First-principles data

We ran transition-state theory on r²SCAN+rVV10 on the reaction O-H* + AlMe3 → O-AlMe2* + CH4 (AlMe3 = trimethylaluminium) on methylated a-SiO₂ (SiOCH model) with 2.8 Si-CH₃ and 1.4 OH per nm² (at a gas pressure of 10 Pa, in a 1.45 nm² simulation cell) (remark: not checked against measurements; one patch of a glass that a learned potential made; the slab may have a lower form) and found that its Ea,des of the gaseous product at 250 °C (Arrhenius) is 0.07 eV, its log10 of the pre-exponential factor for product desorption in s⁻¹ at 250 °C is 13.4 and its log10[k_des(product) (s⁻¹)] at 250 °C is 12.7.

We ran transition-state theory on ωB97M-V//r²SCAN+rVV10 on the reaction O-H* + SiMe3(NMe2) → O-SiMe3* + HNMe2 (SiMe3(NMe2) = (dimethylamino)trimethylsilane) on amorphous Ta2O5 with 4.7 OH per nm² (1.27 nm² cell, gas at 10 Pa) (remark: not checked against measurements; one patch of a glass that a learned potential made; the slab has a lower form; with estimated vibrations) and found that its Ea,des of the gaseous product at 250 °C (Arrhenius) is 0.35 eV and its log10[k_des(product) (s⁻¹)] at 250 °C is 11.8.

When the reaction O-H* + MoO2Br2 → O-MoO2Br* + HBr on OH-terminated amorphous TiO₂ (4.1 OH nm⁻²) (at a gas pressure of 10 Pa, in a 1.46 nm² simulation cell) is calculated with transition-state theory on rev-vdW-DF2//r²SCAN+rVV10 (remark: not checked against measurements; one patch of a glass that a learned potential made), the Ea,des of the gaseous product at 250 °C (Arrhenius) is 0.30 eV and the log10[k_des(product) (s⁻¹)] at 250 °C is 12.3.

We ran transition-state theory on r²SCAN+rVV10 on the reaction O-H* + SiMe3(NMe2) → O-SiMe3* + HNMe2 (SiMe3(NMe2) = (dimethylamino)trimethylsilane) on β-Si3N4(0001) with 6.0 OH and 6.0 NH per nm² (1.50 nm² cell, gas at 10 Pa) (remark: not checked against measurements; the slab has a lower form) and found that its Ea,des of the gaseous product at 250 °C (Arrhenius) is 0.38 eV, its log10 of the pre-exponential factor for product desorption in s⁻¹ at 250 °C is 16.3 and its log10[k_des(product) (s⁻¹)] at 250 °C is 12.6.